Computed values

r2SCAN+D3(BJ)-ATM gives a Be substitutional on B (BeB) (site 2 of 2) in Ba5B4O10F2 (C2/c) (1 out of 8) a net magnetic moment of the simulation cell (spin only) of 1 Bohr magnetons and a max. atomic spin moment ms of 0.429 Bohr magnetons. DFT-PBEsol gives Ga4Al4SeSTe10 (P1) (remark: doubtful: the gap is so narrow that the bands may be crossed or inverted) a calculated bandgap energy of 0.06 eV.